Calculated properties

## initially bare Al(110), after adsorbing 2.2 F per nm², 0.90 nm² cell
rev-vdW-DF2//r²SCAN+rVV10 results
remark: r2SCAN+rVV10 missed its lab check on level shifts
E_vac − EF: 5.24 eV
work function change relative to the unmodified surface: 0.98 eV

## Ru2Si (space group Pnma), free-standing 0.99 nm thick (001) film, 16 atomic layers, both faces Si-terminated and cut 0.24 Å above the next Ru layer
DFT-r2SCAN results
remark: this method missed its lab check on elements' work functions
electron work function: 4.53 eV

## RhSi (space group #198), freestanding nanowire (growth direction [100], diameter 1.15 nm), 38 atoms per unit cell, composition Rh19Si19
PBEsol on rescaled r²SCAN geometries results
remark: this method missed its lab check on elements' work functions
electron work function: 4.78 eV

## adlayer of chd on Al-terminated RuAl(100), 1.07 nm² cell, chd: 1,3-cyclohexadiene
rev-vdW-DF2 results
remark: a forced packing, past saturation
work function at an adsorbate density of 3.7 nm⁻²: 4.32 eV
average net Bader charge on each adsorbate at 3.7 nm^-2: -1.39 e

## pseudomorphic Ir overlayer on Pd(100), 2 ML
r²SCAN+rVV10 results
remark: the program warned about an electronic state; the slab's magnetism may be an artefact
work function, φ: 5.86 eV
shortest interfacial bond length to substrate Pd: 2.75 Å
atoms-in-molecules (AIM) charge per atom of the first layer: 0.06 e
absolute Hirshfeld spin moment per atom of the top layer: 0.14 μB
d-band center of the top layer relative to the Fermi level: -2.22 eV

## coherently strained V film on clean W-terminated WC(0001), 2 ML
r²SCAN+rVV10 results
work function, φ: 3.74 eV
shortest interfacial bond length to substrate W: 2.63 Å
atoms-in-molecules (AIM) charge per atom of the first layer: 0.32 e
absolute Hirshfeld spin moment per atom of the top layer: 1.85 μB
d-band center of the top layer relative to the Fermi level: 0.72 eV

## Ni(111) slab, initially bare, with Cl surface coverage of 1.6 atoms per square nanometre, 0.62 nm² slab cell
r²SCAN+rVV10 results
remark: this method missed its lab check on level shifts
E_vac − EF: 4.97 eV
work function change relative to the unmodified surface: 0.03 eV

## OH adsorbed on Rh(211), slab cell with a surface area of 1.07 nm²
rev-vdW-DF2 results
work function at an adsorbate density of 15.9 nm⁻²: 5.75 eV
average net Bader charge on each adsorbate at 15.9 nm^-2: -0.37 e
work function at an adsorbate density of 16.9 nm⁻²: 5.52 eV
average net Bader charge on each adsorbate at 16.9 nm^-2: -0.37 e

## NiAl(110) slab, initially bare, with N surface coverage of 17.3 atoms per square nanometre, 0.92 nm² slab cell
r²SCAN+rVV10 results
remark: a rebuilt layer, which a real surface needn't reach; this method missed its lab check on level shifts
E_vac − EF: 4.72 eV
work function change relative to the unmodified surface: -0.15 eV

## an adlayer of CO on Mo(111), 1.2 nm² cell
rev-vdW-DF2 results
remark: lies above a mixture of thinner and denser layers in rev-vdW-DF2
work function at an adsorbate density of 17.5 nm⁻²: 6.03 eV
average net Bader charge on each adsorbate at 17.5 nm^-2: -0.47 e

## layer of CH3C adsorbed on the silicon-terminated (210) face of TiSi (indexed with b < c < a), slab cell with a surface area of 0.97 nm²
rev-vdW-DF2 results
work function at an adsorbate density of 7.2 nm⁻²: 3.65 eV
average net Bader charge on each adsorbate at 7.2 nm^-2: -1.37 e
work function at an adsorbate density of 8.2 nm⁻²: 3.29 eV
average net Bader charge on each adsorbate at 8.2 nm^-2: -1.61 e

## initially bare TiN(100) after substitution of 8.4 N per nm², each by 2 O, 0.71 nm² slab cell
rev-vdW-DF2//r²SCAN+rVV10 results
remark: a rebuilt layer, which a real surface needn't reach
E_vac − EF: 3.90 eV
work function change relative to the unmodified surface: 0.71 eV

## W (space group #229), freestanding nanowire (growth direction [100], diameter 0.76 nm), 9 atoms per unit cell
PBEsol on rescaled r²SCAN geometries results
remark: this method missed its lab check on elements' work functions
electron work function: 4.35 eV

## C6H6 adsorbed on Ru(10-15), slab cell with a surface area of 1.69 nm²
rev-vdW-DF2 results
remark: a forced packing, past saturation
work function at an adsorbate density of 3.0 nm⁻²: 3.54 eV
average net Bader charge on each adsorbate at 3.0 nm^-2: -0.47 e

## IrSi (space group #62), unsupported (100) film with a thickness of 0.83 nm, made, 9-atomic-layer slab, Si-terminated on both sides, unrelaxed spacing of 1.00 Å to the subsurface Ir layer
RPBE on rescaled r²SCAN geometries results
remark: this method missed its lab check on elements' work functions
electron work function: 4.88 eV

## layer of adsorbed NH3 on the Si-terminated PtSi(011) slab (axes labelled so that b < a < c), slab cell with a surface area of 1.58 nm²
rev-vdW-DF2 results
work function at an adsorbate density of 0.6 nm⁻²: 4.27 eV
average net Bader charge on each adsorbate at 0.6 nm^-2: 0.03 e
work function at an adsorbate density of 2.5 nm⁻²: 2.59 eV
average net Bader charge on each adsorbate at 2.5 nm^-2: -0.02 e
work function at an adsorbate density of 3.8 nm⁻²: 2.03 eV
average net Bader charge on each adsorbate at 3.8 nm^-2: -0.08 e

## pseudomorphic Fe on clean TiC(100), 3 ML
r²SCAN+rVV10 results
work function, φ: 3.93 eV
shortest interfacial bond length to substrate C: 1.91 Å
atoms-in-molecules (AIM) charge per atom of the first layer: 0.16 e
absolute Hirshfeld spin moment per atom of the top layer: 3.17 μB
d-band center of the top layer relative to the Fermi level: -1.44 eV

## adlayer of atomic Si on Mo/Si-terminated tetragonal MoSi2(110), slab cell with a surface area of 1.25 nm²
rev-vdW-DF2 results
work function at an adsorbate density of 0.8 nm⁻²: 4.61 eV
average net Bader charge on each adsorbate at 0.8 nm^-2: 0.07 e
work function at an adsorbate density of 2.4 nm⁻²: 4.75 eV
average net Bader charge on each adsorbate at 2.4 nm^-2: -0.01 e
work function at an adsorbate density of 11.2 nm⁻²: 4.64 eV
average net Bader charge on each adsorbate at 11.2 nm^-2: -0.02 e

## NiSi (space group #62), unsupported (010) film with a thickness of 1.34 nm, made, thickness of 8 atomic planes
DFT-r2SCAN results
remark: this method missed its lab check on elements' work functions
electron work function: 4.84 eV

## initially bare Cu(110), after adsorbing 11.2 S per nm², 0.72 nm² cell
rev-vdW-DF2//r²SCAN+rVV10 results
remark: a rebuilt layer, which a real surface needn't reach; r2SCAN+rVV10 missed its lab check on level shifts
E_vac − EF: 5.49 eV
work function change relative to the unmodified surface: 0.76 eV

## atomic H adlayer on Si-terminated C54-TiSi2(111), slab cell with a surface area of 1.36 nm²
rev-vdW-DF2 results
work function at an adsorbate density of 0.7 nm⁻²: 4.67 eV
average net Bader charge on each adsorbate at 0.7 nm^-2: -0.60 e
work function at an adsorbate density of 4.4 nm⁻²: 4.59 eV
average net Bader charge on each adsorbate at 4.4 nm^-2: -0.60 e

## Ag (space group #225), unsupported (100) film with a thickness of 3.08 nm, made, thickness of 15 atomic planes
DFT-r2SCAN results
remark: this method missed its lab check on elements' work functions
electron work function: 4.20 eV

## single Mn atom on unsupported pristine single-layer graphene at 4% equibiaxial tensile strain, adsorption site, 72-atom periodic sheet
r²SCAN+rVV10 results
work function of the face carrying the atom: 3.94 eV

## NH on Al-terminated theta-CuAl2(001), slab cell with a surface area of 1.46 nm²
rev-vdW-DF2 results
remark: the surface itself rearranges; lies above a mixture of thinner and denser layers in rev-vdW-DF2
work function at an adsorbate density of 6.8 nm⁻²: 2.48 eV
average net Bader charge on each adsorbate at 6.8 nm^-2: -1.66 e